At the DFT-r2SCAN level, Cd2Zn4S3Te3 (Cm) shows a lattice constant a of 13.85 Å, a lattice constant b of 4.183 Å, a lattice constant c of 11.81 Å, a density of 5.189 g/cm³, a mean distance to the nearest neighbour of 2.462 Å and a β of the conventional cell of 115.5 °.
At the DFT-PBEsol level, the point defect Se_N (site 1 of 4) in rhombohedral GeSi2N4 (R3m, no. 160) (1/16 substitution) shows a lattice constant a of 5.684 Å, a lattice constant c of 14.11 Å, a mean distance from the doped site to its 4 nearest neighbours of 2.285 Å and a change in volume per atom of 6.429 %.